Computed values

Crystal	Case	Theory	Mean net Bader charge of Sr [e]	Mean net Bader charge of Zr [e]	Mean net Bader charge of O [e]
Sr-substituted m-phase ZrO2 (P21/c) with a Sr cation fraction of 3.12% and a compensating O-vacancy fraction of 1.56%	0% biaxial strain relative to the polar phase's (001) plane, lowest-energy orientation for this phase, one Zr31SrO63 SQS cell	r²SCAN+rVV10	1.59	2.68	-1.34